Calculated properties

Formula & Space group & System & Functional & Remark & Result \\
\hline
3R-CuAlO$_{2}$ & - & +1.6% uniaxial strain parallel to [11$\bar{2}$0] & TASK & - & calculated band gap 2.7 eV \\
ZrCu$_{3}$S$_{4}$ & P$\bar{4}$3m & - & MACE-MPA-0 (machine-learned potential) & - & longitudinal speed of sound in a polycrystal 3.963 km/s; transverse speed of sound in a polycrystal 2.353 km/s; elastic Debye temperature 278.6 K \\
YInSSe & R3m & - & r²SCAN & - & formation energy -1.6 eV/atom \\
beta-C$_{2}$H$_{2}$O$_{4}$ & - & at 3 GPa & HSE06+D3(BJ) & - & calculated band gap 5.0 eV \\
Hf$_{2}$TaV$_{3}$N$_{6}$ & R32 & fixed Hf$_{2}$TaNb$_{3}$N$_{6}$ cell & r²SCAN & - & density of states within about 0.4 eV of the Fermi level 0.477 states/eV per atom \\
BaPdGa & P$\bar{6}$m2 & - & HSE06 & - & density of states within about 0.2 eV of the Fermi level 0.675 states/eV per atom; mean Fermi velocity 4.868 10⁵ m/s \\
K$_{3}$Bi$_{3}$Te$_{2}$SSe$_{3}$ & Cm & - & PBEsol & - & volume 31 Å³/atom \\
SrMgAg$_{5}$ & I$\bar{4}$m2 & - & mBEEF & - & density of states within about 0.2 eV of the Fermi level 0.365 states/eV per atom \\
Cu2Al & Cmmm & - & r2SCAN+rVV10 & - & calculated band gap 0.0 eV \\
InGa$_{4}$P$_{2}$As$_{3}$ & R3m & - & LDA & doubtful: it includes the strain energy of another functional's geometry & formation energy -0.3 eV/atom \\
MgBeZn$_{2}$O$_{4}$ & I$\bar{4}$2m & - & LDA & - & calculated band gap 2.2 eV \\
Sr2Ir2GaSi & P4mm & on the lattice of Sr2Ir2GaGe & r²SCAN & - & resistivity at 300 K 33 μΩ cm \\